First-principles data

Formula  System  Functional  Remark  Result
hydroxylated monoclinic ZrO2(001), with 7.5 bridging OH per nm²  surface Zr atom (bonded to 6 O, and to N of the adsorbate; 1.0 Å below the adsorbate-free surface's top heavy atom) beside the adsorbed product of the step O-H* + ZrCp(NMe2)3 → O-Zr(C5H5)(NMe2)2* + HNMe2, coverage 0.93 per nm²  HSE06 ΔSCF on r2SCAN+rVV10 geometries  its lab check passed, but had no case like this; the product may have lower forms; less sure for a transition metal in a compound  core-level Zr 3d5/2 binding-energy shift (relative to the substrate's own line) -0.08 eV
α-cristobalite SiO2(101) slab carrying 4.9 NH2 per nm² of surface  Zr atom (in C6H18N3Zr; bonded to 3 N, and to 2 N of the surface) of the adsorbed product of the step N-H* + Zr(NMe2)4 → N-Zr(NMe2)3* + HNMe2, coverage 0.61 × 10¹⁴ cm⁻²  r2SCAN ΔSCF on r2SCAN+rVV10 geometries  not checked against measurements; one of several forms of this termination; the surface is metastable, as it has a lower form; the product may have lower forms; less sure for a transition metal in a compound  core-level Zr 3d5/2 binding-energy shift (relative to Zr bonded to 4 N in gaseous Zr(NMe2)4) -0.50 eV; initial-state part of the Zr 3d5/2 shift (relative to Zr bonded to 4 N in gaseous Zr(NMe2)4) 0.05 eV; final-state (screening) part of the Zr 3d5/2 shift (relative to Zr bonded to 4 N in gaseous Zr(NMe2)4) -0.55 eV